[PBE] InSc2N3, film, in (10-10) orientation,, about 11 Å thick ({211} on the underlying cubic axes), with P for the outermost N: average nearest-neighbor distance ⟨dNN⟩ = 2.229 Å, thickness t measured between outermost atomic centres = 11.74 Å, nearest-neighbour distance from a substitution site to the rest of the slab = 2.554 Å
[r2SCAN] Ge2Sc2SeTe4(010) surface [Cm], 11.5 Å film: average nearest-neighbor distance ⟨dNN⟩ = 2.711 Å, height difference between the highest and lowest nuclei in the film = 9.569 Å, min. internuclear distance = 2.554 Å